Calculated properties

formula  symmetry  system  method  enthalpy of formation [eV/atom]
orthorhombic ZnSiN2  Pna21  -  DFT-r2SCAN  -1.0
Zn15Si17As16P16  No. 5  no spin  r2SCANh  -0.3